At the r2SCAN meta-GGA level, tetragonal MgCdS2 in P-4m2 shows a modulus of rigidity (G) of 19 GPa and an elastic modulus (E) of 51 GPa.

At the r2SCAN meta-GGA level, hexagonal LaIr3Ga2 in P6/mmm shows a modulus of rigidity (G) of 91 GPa and an elastic modulus (E) of 234 GPa.

At the r2SCAN meta-GGA level, tetragonal PbSnTe2 in P4/mmm shows a modulus of rigidity (G) of 28 GPa and an elastic modulus (E) of 69 GPa.

At the r2SCAN meta-GGA level, monoclinic Mn7Si3O14 in P21 shows a modulus of rigidity (G) of 47 GPa and an elastic modulus (E) of 125 GPa.

At the r2SCAN+U level, SrNiF6 in R-3m shows a modulus of rigidity (G) of 30 GPa and an elastic modulus (E) of 77 GPa.

According to r2SCAN meta-GGA, rhombohedral Ba4PbO6 in R-3c has a modulus of rigidity (G) of 36 GPa and an elastic modulus (E) of 94 GPa.

According to r2SCAN meta-GGA, tetragonal Sc2AgAl in P4/mmm has a modulus of rigidity (G) of 40 GPa and an elastic modulus (E) of 105 GPa.

According to DFT (PBEsol), TbPd5Ge in P4/mmm has a modulus of rigidity (G) of 62 GPa and an elastic modulus (E) of 164 GPa.